{"formula": "wurtzite AlN", "sg": "P63mc", "case": "Os on Al's site, charge 0, spin 1/2, about Cs symmetry, nucleus: Al with 4 N at 1.88 to 1.90 Å, 3.15 Å from the atom with the most spin, mean of 2 alike", "xc": "r²SCAN on HSE06 geometries", "remark": "the isotropic part lacks core polarization", "isotropic component of the aluminum-27 hyperfine interaction [MHz]": 19.0, "²⁷Al anisotropic hyperfine constant b (A∥ = a + 2b) [MHz]": 1.04}
{"formula": "alpha-Al2O3", "sg": "R-3c", "case": "La_Al-C_Al associate, charge 0, spin 1/2, about C1 symmetry, nucleus: Al with 6 O at 1.83 to 1.98 Å, 2.67 Å from the atom with the most spin", "xc": "DFT-HSE06", "remark": "the isotropic part lacks core polarization", "isotropic component of the aluminum-27 hyperfine interaction [MHz]": 27.4, "²⁷Al anisotropic hyperfine constant b (A∥ = a + 2b) [MHz]": 2.21}